Calculated properties

HSE12s run on MgYScPt2 intermetallic in F222 finished: N(E) within ~0.4 eV of E_F = 0.552 states/eV per atom
r2SCAN+rVV10 run on ZnGeSe2 in P3m1 finished: calculated band-gap energy = 1.30 eV
PBEsol run on HfScAu8Zn2 intermetallic in P-1, under 1.5 GPa pressure finished: N(E) within ~0.4 eV of E_F = 0.334 states/eV per atom
r2SCAN+rVV10 run on InSnS3 in P-31m finished: calculated direct gap E_g,dir = 1.376 eV